Calculations on cementite-type Pd3Si (at 600 K) with DFT-r2SCAN (remark: metallic, and in good metals electrons carry most of the heat; by r2SCAN, their part is 30 W/(m K) at 300 K; the lattice part leaves out scattering by electrons, so may be too high) yield a lattice thermal conductivity of 1.4 W m-1 K-1, a monoisotopic lattice thermal conductivity of 1.4 W m-1 K-1, a polycrystalline lattice thermal conductivity (100 nm grain size) of 1.3 W m-1 K-1, a lattice thermal diffusivity (D_lat) of 0.50 mm²/s, a CV of 2.80 MJ/(m³ K) and a heat-capacity-weighted anharmonic linewidth (% of frequency) of 4.3.
Calculations on Sr3V2O3S4 (P6_3, #173) (at 600 K) with DFT-r2SCAN yield a κL,a of 0.70 W m-1 K-1, a b-axis lattice thermal conductivity of 0.70 W m-1 K-1 and a κph ∥ c of 1.1 W m-1 K-1.